LiInO2 [I41/amd], +2% uniaxial strain along [001], other dimensions held by PET-OMAD-S (machine-learned potential) => E_strain 1.417 meV/atom, uniaxial stress (+ tensile, − compressive) 1.901 GPa
zinc-blende ZnS, +1% biaxial strain in (001), no Poisson relaxation by Stillinger-Weber (force field) => E_strain 1.954 meV/atom, mean in-plane stress (negative in compression) 1.524 GPa
Si3Ge2Sn [Imm2], -0.5% biaxial strain in the (001) plane by DFT-PBE => E_strain 0.507 meV/atom, mean in-plane stress (negative in compression) -0.635 GPa
SiO2 [P6222], -4.5% uniaxial strain along [1-100], other dimensions held by PET-OMAD-S (machine-learned potential) => E_strain 15.95 meV/atom, uniaxial stress (+ tensile, − compressive) -8.163 GPa
orthorhombic CdHgPCl [Pmm2], -2.4% isotropic strain within the (010) plane by MACE-MPA-0 (machine-learned potential) => E_strain 5.954 meV/atom, mean in-plane stress (negative in compression) -1.416 GPa
monoclinic GeSiN2O [P21], +1.2% isotropic strain within the (001) plane by DFT-PBE => E_strain 2.800 meV/atom, mean in-plane stress (negative in compression) 2.876 GPa
Sc3InGaN5 [I4mm], +1% uniaxial strain along [001], other dimensions held by SevenNet-0 (machine-learned potential) => E_strain 1.196 meV/atom, uniaxial stress (+ tensile, − compressive) 3.299 GPa
4H-Ge [P63/mmc], +1.12% shear, axes [1-100] and [0001] by DFT-PBEsol => E_strain 0.320 meV/atom, shearing stress (τ) 0.408 GPa
trigonal ordered Ga0.5Al0.5As [P3m1], +2% biaxial strain in (0001), no Poisson relaxation by DFT-PBEsol => E_strain 9.582 meV/atom, mean in-plane stress (negative in compression) 3.238 GPa
monoclinic Ni3PtSi4 [Pm], uniaxial strain ε = -1.2% along [001] by PET-OMAD-S (machine-learned potential) => E_strain 0.776 meV/atom, uniaxial stress (+ tensile, − compressive) -1.655 GPa
BaSrTi2O6 [Amm2], +0.75% uniaxial strain along [001] by DFT-PBE => E_strain 0.020 meV/atom, uniaxial stress (+ tensile, − compressive) 0.282 GPa
tetragonal BaPbZr2O6 [P4/mmm], uniaxial strain ε = -1.5% along [110] by PET-OMAD-S (machine-learned potential) => E_strain 2.020 meV/atom, uniaxial stress (+ tensile, − compressive) -3.027 GPa
triclinic Si6Ge3CSn2 [P1], +3% isotropic strain within the (010) plane by PET-MAD-S 1.6 (machine-learned potential) => E_strain 18.75 meV/atom, mean in-plane stress (negative in compression) 4.651 GPa
tetragonal AlPO4 [I-4], -1.5% isotropic strain within the (001) plane by MACE-MPA-0 (machine-learned potential) => E_strain 0.929 meV/atom, mean in-plane stress (negative in compression) -0.607 GPa
PbSnSeTe [P4/mmm], +2% uniaxial strain along [110] by PET-OMat-S (machine-learned potential) => E_strain 3.656 meV/atom, uniaxial stress (+ tensile, − compressive) 1.769 GPa
orthorhombic Cs2PbO3 [Cmc21], +2% [001] uniaxial strain, lateral dimensions fixed by PET-MAD-S 1.6 (machine-learned potential) => E_strain 2.575 meV/atom, uniaxial stress (+ tensile, − compressive) 1.813 GPa
rhombohedral RuCoNi2Al4 [R-3m], +0.8% isotropic strain within the (0001) plane by PET-OMat-S (machine-learned potential) => E_strain 1.753 meV/atom, mean in-plane stress (negative in compression) 2.813 GPa
rhombohedral La2NP [R-3m], -1.5% isotropic strain within the (0001) plane by PET-MAD-S 1.6 (machine-learned potential) => E_strain 4.641 meV/atom, mean in-plane stress (negative in compression) -2.350 GPa
orthorhombic ordered Ba0.5Sr0.5Zr0.5Ti0.5O3 [Pmm2], uniaxial strain ε = -0.75% along [001] by DFT-PBE => E_strain 0.426 meV/atom, uniaxial stress (+ tensile, − compressive) -1.099 GPa
TiMoN2 [P-6m2], +1.6% biaxial strain in the (0001) plane, other dimensions held by CHGNet 0.3.0 (machine-learned potential) => E_strain 7.683 meV/atom, mean in-plane stress (negative in compression) 7.334 GPa
rutile GeO2 [P42/mnm], uniaxial strain ε = -0.8% along [100] by DFT (LDA) => E_strain 0.281 meV/atom, uniaxial stress (+ tensile, − compressive) -1.284 GPa
tetragonal LiZnPS4 [I-4], -1.5% isotropic strain within the (001) plane by DFT (LDA) => E_strain 0.882 meV/atom, mean in-plane stress (negative in compression) -0.468 GPa
cubic MgO [Fm-3m], +2.4% biaxial strain in (111), no Poisson relaxation by rigid-ion Morse (force field) => E_strain 13.04 meV/atom, mean in-plane stress (negative in compression) 8.628 GPa
trigonal ScYAl2O6 [P-3m1], -0.8% isotropic strain within the (11-20) plane by SevenNet-l3i5 (machine-learned potential) => E_strain 1.220 meV/atom, mean in-plane stress (negative in compression) -2.154 GPa
rhombohedral TiHfCN [R-3m], uniaxial strain ε = +1% along [11-20] by PET-OMAD-S (machine-learned potential) => E_strain 1.252 meV/atom, uniaxial stress (+ tensile, − compressive) 3.750 GPa
tetragonal PbTiO3 [P4mm], +0.8% isotropic strain within the (001) plane by DFT-PBEsol => E_strain 0.848 meV/atom, mean in-plane stress (negative in compression) 1.284 GPa
GeSi7 [R3m], +2% biaxial strain in the (0001) plane by Tersoff (force field) => E_strain 10.35 meV/atom, mean in-plane stress (negative in compression) 3.978 GPa
orthorhombic Mg2CuO3 [Immm], +1.6% [010] uniaxial strain, lateral dimensions fixed by MACE-MPA-0 (machine-learned potential) => E_strain 1.782 meV/atom, uniaxial stress (+ tensile, − compressive) 3.585 GPa
trigonal ordered W0.25Mo0.75Se0.25Te1.75 [P3m1], uniaxial strain ε = +3% along [11-20] by rev-vdW-DF2 => E_strain 7.665 meV/atom, uniaxial stress (+ tensile, − compressive) 3.236 GPa
orthorhombic ordered Ba0.5Sr0.5ZrO3 [Amm2], +2% isotropic strain within the (001) plane by MACE-MPA-0 (machine-learned potential) => E_strain 10.08 meV/atom, mean in-plane stress (negative in compression) 5.182 GPa
monoclinic ordered SnS0.5Se1.5 [C2/m], +2% biaxial strain in (100), no Poisson relaxation by PBE+D3(BJ) => E_strain 7.985 meV/atom, mean in-plane stress (negative in compression) 2.492 GPa
hexagonal InMnO3 [P63/mmc], -2.4% biaxial strain in (0001), no Poisson relaxation by PET-OMat-S (machine-learned potential) (remark: not the ground state) => E_strain 17.25 meV/atom, mean in-plane stress (negative in compression) -10.04 GPa